{"compound": "freestanding (001)-oriented antipolar Pbca ZrO2 thin film with a thickness of 8 cation layers", "system": "indices in the a, b, c = 10.1, 5.3, 5.1 Å setting, adsorbate-free", "method": "r2SCAN+rVV10", "remark": "not checked against measurements; the k-mesh can miss a band edge", "mean IE of the two faces [eV]": 6.99, "E_vac − E_CBM averaged over both faces [eV]": 3.11, "calculated band gap (counting any surface states) [eV]": 3.88}
{"compound": "gas-phase dissociative ionization e⁻ + ZnEt(SMe) → Zn(SMe) + C2H5⁺ + 2 e⁻", "method": "PBE0-D3(BJ)//ωB97X-D3(BJ)", "remark": "not checked against measurements", "thermochemical threshold at 0 K [eV]": 10.86}
{"compound": "low-density amorphous InGaZnO4 (4.75 g/cm³)", "system": "In atom (bonded to 4 O; 3.86 Å from the defect) at an O vacancy holding one H (charge +1; as H on metal; the missing O was bonded to 1 Ga and 3 Zn; nearest metals Ga at 1.7 Å, Zn at 2.0 Å, Zn at 2.3 Å, Zn at 2.6 Å and Ga at 3.8 Å)", "method": "DFT-r2SCAN", "remark": "such values missed their lab check, which had only other elements; a learned potential made the glass", "¹¹⁵In quadrupolar coupling constant C_Q [MHz]": 159, "EFG asymmetry parameter η": 0.78}
{"compound": "W", "space_group": "Im-3m", "system": "Ge substituting for W at the unstable stacking fault for 1/2[1-11] slip on (110)", "method": "PBEsol on r2SCAN geometries", "remark": "not checked against measurements", "segregation energy at the site closest to the fault plane (negative = bound) [eV]": -0.931}
{"compound": "zb-Al0.75Sc0.25N:Ga with Ga on 25% of cation sites", "system": "no applied stress, one SQS realization with cell contents Al24Sc12Ga12N48", "method": "HSE06 on r2SCAN+rVV10 geometries", "remark": "not checked against measurements", "highest occupied level relative to that of the wurtzite phase, aligned at the anions [eV]": -0.15, "shift of the conduction band minimum from its wurtzite-phase value, referenced to the anions [eV]": -0.58}
{"compound": "amorphous Mo54Si36C10 (a-Mo54Si36C10)", "system": "generated by melt quenching", "method": "r2SCAN on PBEsol geometries", "remark": "a learned potential made the glass", "electronic density of states at the Fermi energy [states/(eV atom)]": 0.53}
{"compound": "CCHCH(O)CHCHCH ring adsorbed on Mo(321)", "method": "RPBE//rev-vdW-DF2", "remark": "the same calculation in rev-vdW-DF2 missed its lab check", "formation energy referenced to gas-phase H2O, CH4 and H2 [eV]": 6.98}
{"compound": "beta-Si3N4", "space_group": "P63/m", "system": "O–H complex (O(i)–H(i)), total magnetic moment 1 μB for q = 0 and 0 μB for q = -1, metastable configuration at q = -1", "method": "DFT-r2SCAN", "remark": "one charge is never the lowest (negative U)", "configuration-coordinate difference ΔQ between the q = 0 and q = -1 equilibrium geometries [amu^½ Å]": 2.12, "maximum displacement of any atom between the q = 0 and q = -1 geometries [Å]": 0.29}
{"compound": "rock-salt MgO", "system": "Ag on the Mg site, global-minimum configuration found for each charge state", "method": "DFT-HSE06", "remark": "the supercell may bias an open shell's anisotropy; not checked against measurements", "isotropic elastic dipole in charge state +1 with the Fermi level at the VBM (positive for lattice expansion) [eV]": 5.9}
{"compound": "LiPdGa2", "space_group": "Fm-3m", "system": "r2SCAN structure", "method": "DFT-r2SCAN", "areal ballistic conductance for transport normal to the (001) plane [×10¹⁵ S/m²]": 0.640, "areal ballistic conductance for transport normal to the (110) plane [×10¹⁵ S/m²]": 0.650, "areal ballistic conductance for transport normal to the (111) plane [×10¹⁵ S/m²]": 0.678}
{"compound": "4H-SiC", "system": "C–Al complex (C(i)–Al(Si)), 4H polytype, charge 0, spin 1/2, on the quasi-cubic site of Si, about Cs symmetry, nucleus: Si with 4 C at 1.85 to 1.90 Å, 4.54 Å from the atom with the most spin, mean of 2 alike", "method": "r2SCAN on HSE06 geometries", "remark": "rough, as it's sensitive to the k-mesh; the isotropic part lacks core polarization", "A_iso(²⁹Si) [MHz]": -14.2, "²⁹Si dipolar hyperfine coupling T (A∥ = a_iso + 2T) [MHz]": -0.97}
{"compound": "gas-phase DEA reaction WSCl3 + e⁻ → WCl3 + S⁻", "method": "r2SCAN-D4//ωB97X-D3(BJ)", "remark": "not checked against measurements", "thermochemical threshold at 0 K [eV]": 3.04}
{"compound": "CO⁺ + BH + 2e⁻ fragmentation channel of gas-phase BH(CO) under electron impact", "method": "PBE0-D3(BJ)//ωB97X-D3(BJ)", "remark": "not checked against measurements", "thermochemical threshold at 0 K [eV]": 16.58}
{"compound": "Cl on O's site in amorphous In-Ga-Zn oxide (In:Ga:Zn = 2:3:1)", "system": "at an O site originally bonded to Ga at 1.84 Å, Ga at 1.85 Å, In at 2.16 Å", "method": "HISS", "remark": "a learned potential made the glass; not checked against measurements; one site in one model; the ion has left its site, so it's more like an interstitial near a neutral vacancy", "(+1/-1) CTL below the CBM [eV]": -0.07}
{"compound": "(Ca, Ti)-codoped w-AlN with Ca on 4.17% and Ti on 4.17% of cation sites", "system": "no applied stress, one SQS realization with cell contents Al44Ca2Ti2N48, uniformly poled (one domain)", "method": "DFT (LDA)", "remark": "not checked against measurements", "elastic constant C11 [GPa]": 362, "elastic constant C12 [GPa]": 145, "elastic constant C13 [GPa]": 120, "elastic constant C33 [GPa]": 321, "elastic constant C44 [GPa]": 106}
{"compound": "bixbyite In2O3", "system": "Y on the In site, indium site of C2 point symmetry, uncharged defect", "method": "PBEsol (partly with r2SCAN force constants) + T-matrix and Boltzmann transport", "remark": "the same calculation in r2SCAN missed its lab check", "concentration of defects at which the phonon thermal conductivity at 300 K falls by 10% [per cm³]": 9.9e+20}